Calculated properties

Within r2SCAN, an O atom (neighbours Ga at 1.92 Å (which has 4 O), Zn at 1.97 Å (4 O), Zn at 2.01 Å (4 O), In at 2.26 Å (6 O); 2.45 Å from the defect) at an O vacancy holding one H (charge -1; as H on metal; the missing O was bonded to 1 In and 2 Zn; nearest metals Zn at 1.2 Å, In at 1.9 Å, Zn at 2.1 Å, Ga at 3.1 Å and Zn at 3.7 Å) in amorphous InGaZnO4 of low density (5.53 g/cm³) (remark: such values missed their lab check; a learned potential made the glass; metals trap two of the electrons, and in HSE06 such forms are almost never as stable as charge +1; includes a lasting rearrangement of the glass) is found to have a NQCC C_Q for ¹⁷O of 2.51 MHz and an EFG tensor asymmetry of 0.36.

Within HSE06 on r2SCAN geometries, an O atom (bonded to 1 In, 1 Ga and 1 Zn at 1.83 to 2.25 Å) in amorphous In-Ga-Zn-O (In:Ga:Zn = 3:1:2) (quenched sample no. 6, free of defects) (remark: such values missed their lab check; a learned potential made the glass) is found to have a NQCC C_Q for ¹⁷O of 5.47 MHz.